- polar-oriented Al0.25Ga0.75N with Si3N4 overlayers, N vacancy (charge +1; 2.3 Å into the amorphous Si3N4 from the interface at the N face (000-1) of Al0.25Ga0.75N; nearest its centre are H at 1.3 Å, N at 1.6 Å and Si at 1.8 Å) in a stack: PBEsol on HSE06 geometries (remark: atoms' shifts narrowly missed their lab check; one small model of the interface; includes a wider rearrangement of the stack; a bond of the stack has broken; a lower structure may be missing) initial-state N 1s BE with the defect minus that without it, for one atom 2.6 Å from the defect center 1.53 eV, initial-state N 1s BE with the defect minus that without it, for one atom 2.7 Å from the defect center 0.13 eV, initial-state N 1s BE with the defect minus that without it, for one atom 2.9 Å from the defect center -0.17 eV, initial-state N 1s BE with the defect minus that without it, for one atom 3.1 Å from the defect center 0.65 eV, initial-state N 1s BE with the defect minus that without it, for one atom 3.5 Å from the defect center 0.09 eV, initial-state N 1s core-electron binding energy shift (ΔCEBE) induced by the defect on one atom lying 3.6 Å from its centre, the 3rd of 3 classes at that radius from highest to lowest value 0.12 eV